Calculated properties

With DFT (PBE), we obtain for Ba$_{2}$GdO$_{6}$Sb double perovskite a net moment of 0.00 μB per atom.
With DFT (r2SCAN), we obtain for AgAuNa$_{2}$S$_{2}$ (C2/c, monoclinic) a net moment of 0.00 μB per atom.
With DFT (r2SCAN), we obtain for AsFSr$_{2}$ (Pnma, orthorhombic) a net moment of 0.00 μB per atom.
With r²SCAN+U, we obtain for F$_{14}$Mn$_{5}$ (P$\bar{1}$, triclinic) a net moment of 1.11 μB per atom.